Simulation summary

Formula, Symmetry, Case, Functional, Result
Mg4SnSiO8, P3m1, -, rigid-ion Morse (force field), lowest zone-centre optic mode frequency (negative when imaginary) -64.81 cm⁻¹
Na5NpO6, C2/m, +2.25% biaxial strain in the (100) plane, GGA-PBEsol, lowest zone-centre optic mode frequency (negative when imaginary) 46.49 cm⁻¹; average ε∞ 3.366; long-wavelength index of refraction (isotropic average) 1.835
YGa3, Pm-3m, -, GGA-PBEsol, lowest zone-centre optic mode frequency (negative when imaginary) 90.27 cm⁻¹
N3Y2, P-3m1, -, GGA-PBEsol, lowest zone-centre optic mode frequency (negative when imaginary) 97.73 cm⁻¹